gaseous Ta(iPr)Cl4, name: tetrachloro(isopropyl)tantalum
functional: ωB97X-D3(BJ)
center–ligand internuclear distance R(Ta–C): 2.134 Å
minimum center–ligand bond length r(Ta–Cl): 2.273 Å
longest centre–ligand distance r_max(Ta–Cl): 2.323 Å
minimum C-Ta-Cl angle: 88 °
largest C–Ta–Cl bond angle: 119 °
min ∠Cl-Ta-Cl: 89 °

gaseous TaMeCl, name: chloro(methyl)tantalum
functional: ωB97X-D3(BJ)
remark: a ground state's spin is unsure
distance between the tantalum and carbon atoms: 2.150 Å
distance between the tantalum and chlorine atoms: 2.307 Å
C–Ta–Cl valence angle: 140 °

gaseous Ta(tBu)Cl4⁻, doublet, anion of: (tert-butyl)tetrachlorotantalum
functional: ωB97X-D3(BJ)
center–ligand internuclear distance R(Ta–C): 2.173 Å
minimum center–ligand bond length r(Ta–Cl): 2.345 Å
longest centre–ligand distance r_max(Ta–Cl): 2.420 Å
minimum C-Ta-Cl angle: 94 °
largest C–Ta–Cl bond angle: 117 °
min ∠Cl-Ta-Cl: 87 °

gaseous TaMeCl⁺, triplet, cation of: chloro(methyl)tantalum
functional: ωB97X-D3(BJ)
distance between the tantalum and carbon atoms: 2.059 Å
distance between the tantalum and chlorine atoms: 2.200 Å
C–Ta–Cl valence angle: 115 °

exchange reaction Ta(CH3)3Cl2(g) + SiH2Cl2(g) → Ta(CH3)2Cl3(g) + SiH2ClCH3(g)
functional: ωB97X-D3(BJ)
bond length r(Ta–C) (reactant 1, reacting bond): 2.14 Å
Mayer bond index for the Ta-C bond that reacts in the first reactant: 1.10
first reactant's Hirshfeld charge on tantalum: 0.68 e
length of the reacting Si–Cl bond in the second reactant: 2.04 Å
Mayer bond index for the Si-Cl bond that reacts in the second reactant: 1.18
Hirshfeld charge on Si in the second reactant: 0.35 e

exchange reaction TaI5(g) + Al(C2H5)3(g) → Ta(C2H5)I4(g) + Al(C2H5)2I(g)
functional: ωB97X-D3(BJ)
length of the newly formed Ta–C bond in the first product: 2.14 Å
Ta–C Mayer bond order in the first product (new bond): 1.07
Ta Hirshfeld charge (first product): 0.43 e
r(Al–I) for the bond formed in the second product: 2.47 Å
MBO(Al–I) for the new bond in the second product: 1.15
Hirshfeld partial charge q(Al) in the second product: 0.51 e

gaseous TaEt
functional: PBE0-D3(BJ)
coordination bond length Ta-C, central atom to ligand: 2.042 Å
intrinsic atomic orbital partial charge on the central tantalum: 0.21 e
net atomic charge of the central tantalum atom by Bader partitioning: 0.43 e

exchange reaction TaBr5(g) + Zn(C2H5)2(g) → Ta(C2H5)Br4(g) + Zn(C2H5)Br(g)
functional: ωB97X-D3(BJ)
length of the newly formed Ta–C bond in the first product: 2.14 Å
Ta–C Mayer bond order in the first product (new bond): 1.08
Ta Hirshfeld charge (first product): 0.53 e
r(Zn–Br) for the bond formed in the second product: 2.24 Å
MBO(Zn–Br) for the new bond in the second product: 1.04
Hirshfeld partial charge q(Zn) in the second product: 0.48 e

exchange reaction TaF5(g) + Al(C2H5)3(g) → Ta(C2H5)F4(g) + Al(C2H5)2F(g)
functional: ωB97X-D3(BJ)
length of the newly formed Ta–C bond in the first product: 2.12 Å
Ta–C Mayer bond order in the first product (new bond): 1.08
Ta Hirshfeld charge (first product): 0.92 e
r(Al–F) for the bond formed in the second product: 1.67 Å
MBO(Al–F) for the new bond in the second product: 1.06
Hirshfeld partial charge q(Al) in the second product: 0.63 e

gaseous Ta(CF3)F4
functional: PBE0-D3(BJ)
coordination bond length Ta-C, central atom to ligand: 2.198 Å
shortest Ta-F bond length (center to ligand): 1.836 Å
longest Ta–F coordination distance at the Ta center: 1.862 Å
intrinsic atomic orbital partial charge on the central tantalum: 2.07 e
net atomic charge of the central tantalum atom by Bader partitioning: 3.08 e

the gas-phase ligand exchange Ta(CH3)3Cl2 + Si2H6 → TaH(CH3)2Cl2 + CH3SiH2SiH3
functional: ωB97X-D3(BJ)
bond length r(Ta–C) (reactant 1, reacting bond): 2.14 Å
Mayer bond index for the Ta-C bond that reacts in the first reactant: 1.10
first reactant's Hirshfeld charge on tantalum: 0.68 e
length of the reacting Si–H bond in the second reactant: 1.49 Å
Mayer bond index for the Si-H bond that reacts in the second reactant: 0.95
Hirshfeld stockholder charge on the Si atom where the second reactant reacts: 0.2 e